When AbA AbA-stacked MoSSe bilayer with the lower layer ordered Se-Mo-S and the upper layer S-Mo-Se, from the bottom (under a vertical pressure of 1 GPa, sites lettered from the bottom, anions in capitals) is calculated with r²SCAN+rVV10 (remark: not checked against measurements), the energy (enthalpy) relative to AbA BcB stacking is 109.43 meV per unit cell and the interlayer spacing between the facing atomic planes is 3.545 Å.